Computed values

Compound, Space group, System, Functional, Remark, Result
monoclinic SiGe5N8, No. 6, "neutral N vacancy (V(N)) (site 1 of 8), cell size N_atoms = 28", PBE+D3, -, net spin magnetisation per cell 0.907 Bohr magnetons; maximum local spin moment 0.235 Bohr magnetons
tetragonal AlPS4 (aluminum thiophosphate), No. 82, "neutral Al antisite on the P site (Al(P)), cell size N_atoms = 30", r2SCAN, -, net spin magnetisation per cell 1.999 Bohr magnetons; maximum local spin moment 0.277 Bohr magnetons
In2BAs3, P3m1, "(11-20) surface, 4.1 Å film", PBE, -, electron affinity 3.8 eV
GeSi5, P3m1, "(11-20) surface, 5.9 Å film, hydrogen-capped", optB88-vdW, -, ionization energy 5.1 eV
orthorhombic HfTiCrN3, No. 44, -, r2SCAN, -, mean atomic volume 10 Å^3/atom
Ti2CN, Pmmm, "Zr substituting for Ti (next to 6 N), 16.7% Zr", PBE, -, DOS within ~0.4 eV of EF 0.300 states/eV per atom
NbVAs2Br2, -, 2D sheet, PBEsol, doubtful, electron work function 4.1 eV
hexagonal AgBaAs, No. 194, "(11-20) surface, 6.8 Å slab", PBEsol, -, electron work function 3.7 eV
orthorhombic CrTi2N3, No. 71, "(010) surface, 6.3 Å slab", PW91, -, DOS within ~0.2 eV of EF 0.356 states/eV per atom; spin polarization around the Fermi energy 10.27 %; maximum local spin moment 2.794 Bohr magnetons
orthorhombic SrMgF4 (strontium magnesium fluoride), No. 36, "(010) surface, 14.7 Å slab", LDA, -, electron affinity 1.9 eV
trigonal Al3InN4, No. 156, "neutral Al vacancy (V(Al)) (site 1 of 3), 32-atom supercell, elemental reference states", MACE-MPA-0 (machine-learned potential), -, formation enthalpy 8.4 eV
Hf2Ga, I4/mcm, -, PBEsol, -, DOS within ~0.4 eV of EF 0.913 states/eV per atom
Ge2PbC3, P3m1, "neutral O interstitial, 24-atom cell, from the pure elements", TPSS, doubtful: it includes the strain energy of another functional's geometry, formation enthalpy -0.9 eV
orthorhombic distrontium silicide, -, "(010) surface, 7.7 Å slab", PBEsol, doubtful: it includes the strain energy of another functional's geometry, specific surface energy 0.7 J m⁻²
GeAsSe, -, 2D sheet, LDA, -, electron affinity 4.0 eV
orthorhombic VTaTi2Si4, No. 47, -, AM05, -, mean atomic volume 14 Å^3/atom